DFT results

Within r²SCAN, an O atom (bonded to 1 In, 1 Ga and 1 Zn; 3.01 Å from the defect) at an O vacancy (charge 0; the missing O was bonded to 1 In, 1 Ga and 1 Zn; nearest metals Ga at 1.5 Å, In at 1.9 Å, Zn at 2.2 Å, Ga at 3.3 Å and Ga at 3.4 Å) in InGaZnO4 (amorphous, low density, 4.75 g/cm³) (remark: not checked against measurements; a learned potential made the glass; with the core hole its sign may differ) is found to have an initial-state O 1s core-level binding energy shift relative to the O average in the defect-free film of -0.75 eV and an O 1s BE shift (initial state only, same atom, defective minus pristine) of -0.15 eV.